First-principles data

compound  space group  case  functional  remark  result
Al3InN4  Amm2, orthorhombic  -  DFT (r2SCAN)  -  longest distance from Al to its first shell of neighbours 1.976 Å
Ga3PAsN  Imm2  -  DFT-PBEsol  without LO-TO splitting  highest zone-center phonon frequency 457 cm-1
InPdNb3Hf  P1, triclinic  -  DFT-PBEsol  -  density of states within about 0.4 eV of the Fermi level 0.768 states/eV per atom
MnAsSe4  P-1  -  r²SCAN+rVV10  -  net magnetic moment 0.40 μB/atom
Mg2ZrPd  P4/mmm  -  DFT-PBEsol  -  lowest optical phonon at the zone centre (negative if imaginary) 104.6 cm⁻¹
Cu2Ru2YC  P4/mmm, tetragonal  at the lattice parameters of YRu2Zn2C  r²SCAN+SOC  -  density of states within about 0.2 eV of the Fermi level 0.753 states/eV per atom
Co9TiTa2  P-3m1, trigonal  biaxial ε_∥ = +3%, (0001) plane  r²SCAN+SOC  -  volume 12.0 Å³/atom
rock-salt SrO  Fm-3m  +2.25% uniaxial strain along [001]  DFT (r2SCAN)  -  lowest optical phonon at the zone centre (negative if imaginary) 163.8 cm⁻¹
AlIn2ScN4  Pmm2, orthorhombic  -  hybrid DFT (HSE06)  -  formation energy -0.59 eV/atom
Cu2MgSiS4  Pc  -  PET-OMat-S (machine-learned potential)  -  formation energy -0.71 eV/atom
Nb2TaSi6  C222, orthorhombic  -  OFR2  -  density of states within about 0.2 eV of the Fermi level 0.362 states/eV per atom
TiCr3N4  Pm-3m  -  hybrid DFT (HSE06)  not the ground state  volume 9.1 Å³/atom
PdMoTiHf  P4mm, tetragonal  -  PET-OMat-S (machine-learned potential)  -  bulk modulus 153 GPa
SnPbSeTe  Pmm2, orthorhombic  -  PBEsol+SOC  doubtful: it includes the strain energy of another functional's geometry  formation energy -0.36 eV/atom
ZnCu2AsS4  I-42m, tetragonal  -  SG4  -  density of states within about 0.2 eV of the Fermi level 0.383 states/eV per atom
AgY2Mg  P4/mmm, tetragonal  -  LDA+SOC  -  calculated band gap 0.00 eV